Compound  Symmetry  Method  Calculated fundamental gap including spin–orbit effects [eV]  experiment
Te  Cmmm  HSE06  0.00  Te (trigonal): band gap = 0.33 eV (thermal gap)
Au3Rh2Ti3  No. 189  r²SCAN  0.00  -
Co5CuTe8  No. 216  r²SCAN  0.00  -
PtSTe  No. 12  HSE06  0.00  -
Ga4Ta2Zr  No. 139  r²SCAN  0.00  -
AuCa4Pt  No. 15  r²SCAN  0.00  -
NiMn2Te3  P21/m  r²SCAN+rVV10  0.00  -
Cr2Pd9Sn  No. 123  r²SCAN  0.00  -
AuGe2PdSr  No. 119  r²SCAN  0.00  -
AuCa2Cu3Sn4  No. 115  r²SCAN  0.00  -
Ni2PtZr5  No. 140  r²SCAN  0.00  -
AuInNb6  No. 200  r²SCAN  0.00  -
LaPdPtZn  No. 160  r²SCAN  0.00  -
HfNi10Y  No. 47  r²SCAN  0.00  -
Cu9Au2Ge  P4/mmm  r²SCAN  0.00  -
AuBa2NNi  No. 123  HSE06  0.00  -